Computed values

Nb6Ta2Zr (space group C2/m) by r2SCAN → elastic constant (C46) 15.5 GPa
SrCuZnP2O8 (space group P-1) by r2SCAN → elastic constant (C24) -15.7 GPa, elastic constant (C25) 12.8 GPa, elastic constant (C26) 13.5 GPa, elastic constant (C34) -1.7 GPa, elastic constant (C35) 17.0 GPa, elastic constant (C36) 4.0 GPa
ThCsS2F (space group P2_1/m) by r2SCAN+rVV10 → elastic constant (C11) 32.6 GPa, elastic constant (C12) 19.7 GPa, elastic constant (C13) 19.8 GPa, elastic constant (C22) 84.5 GPa, elastic constant (C23) 21.4 GPa, elastic constant (C33) 34.1 GPa
Sc4SiPTe2 (space group P2/m) by r2SCAN → elastic constant (C11) 146 GPa, elastic constant (C12) 40.0 GPa, elastic constant (C13) 49.7 GPa, elastic constant (C22) 144 GPa, elastic constant (C23) 50.5 GPa, elastic constant (C33) 134 GPa
Ti6VAl5 (space group P2/m) by r2SCAN → elastic constant (C11) 239 GPa, elastic constant (C12) 68.5 GPa, elastic constant (C13) 33.4 GPa, elastic constant (C22) 224 GPa, elastic constant (C23) 52.0 GPa, elastic constant (C33) 260 GPa
Ga3CuSr (space group Cmcm) by r2SCAN → elastic constant (C11) 96.1 GPa, elastic constant (C12) 56.7 GPa, elastic constant (C13) 42.0 GPa, elastic constant (C22) 108 GPa, elastic constant (C23) 47.1 GPa, elastic constant (C33) 100 GPa
Zr3Y2CaN6 (space group C2/m) by r2SCAN → elastic constant (C44) 161 GPa, elastic constant (C55) 149 GPa, elastic constant (C66) 143 GPa, elastic constant (C15) 7.4 GPa, elastic constant (C25) -3.5 GPa, elastic constant (C35) -2.4 GPa
Zn3MnSc2 (space group P6_3/mmc) by r2SCAN → elastic constant (C11) 162 GPa, elastic constant (C12) 47.8 GPa, elastic constant (C13) 46.7 GPa, elastic constant (C33) 172 GPa, elastic constant (C44) 49.6 GPa
Rh3Ca2Si5 (space group C2/c) by r2SCAN → elastic constant (C11) 239 GPa, elastic constant (C12) 83.9 GPa, elastic constant (C13) 91.6 GPa, elastic constant (C22) 220 GPa, elastic constant (C23) 114 GPa, elastic constant (C33) 184 GPa
La2SeS2 (space group Cmc2_1) by r2SCAN+rVV10 → elastic constant (C11) 129 GPa, elastic constant (C12) 37.4 GPa, elastic constant (C13) 51.3 GPa, elastic constant (C22) 128 GPa, elastic constant (C23) 50.7 GPa, elastic constant (C33) 115 GPa
ZnCr2Se2S2 (space group F-43m) by r2SCAN → elastic constant (C11) 128 GPa, elastic constant (C12) 63.4 GPa, elastic constant (C44) 47.8 GPa
SnBa3P3 (space group P2_1/c) by r2SCAN+rVV10 → elastic constant (C11) 60.4 GPa, elastic constant (C12) 26.6 GPa, elastic constant (C13) 31.3 GPa, elastic constant (C22) 66.1 GPa, elastic constant (C23) 24.5 GPa, elastic constant (C33) 92.5 GPa
SrHfB2O6 (space group R-3) by r2SCAN → elastic constant (C15) -14.5 GPa
Ir3Li (space group Imm2) by r2SCAN → elastic constant (C44) 93.1 GPa, elastic constant (C55) 138 GPa, elastic constant (C66) 88.6 GPa
ZrCu3Si2 (space group C2/m) by r2SCAN → elastic constant (C46) 8.3 GPa
Bi2BaF12 (space group P1) by r2SCAN+rVV10 → elastic constant (C11) 30.6 GPa, elastic constant (C12) 13.2 GPa, elastic constant (C13) 12.2 GPa, elastic constant (C22) 38.6 GPa, elastic constant (C23) 22.1 GPa, elastic constant (C33) 41.5 GPa